{"formula": "bare Ge(100) slab with p(2×2) dimer buckling", "case": "surface Ge atom (bonded to 3 Ge, and to F of the adsorbate; 0.7 Å below the adsorbate-free surface's top heavy atom) beside intact adsorbed WF6, surface coverage 0.78 nm⁻²", "xc": "PBEsol ΔSCF on r²SCAN+rVV10 geometries", "remark": "its lab check passed, but had no case like this; partly dissociated, with a bond stretched by over 18%; a 3p hole stands in for the 3d one", "Ge 3d5/2 binding energy (referenced to the vacuum level of the adsorbate-free surface, calibrated to one measured line) [eV]": 34.23, "ΔBE(Ge 3d5/2) vs. the substrate peak [eV]": 0.40}